Compound & Space group & System & Theory & Result \\
\hline
PbMnWO6 & P312 & spins parallel & HSE12s & computed band gap 1.81 eV \\
CuAlGaTe4 & P222 & - & HSE & computed band gap 0.00 eV \\
YIrAgAl5 & C2/m & +2% uniaxial strain along [010] & r2SCAN+D3(BJ) & computed band gap 0.00 eV \\
VMn2 & I4/mmm & - & GGA-PBEsol & volume 11.1 Å³ per atom \\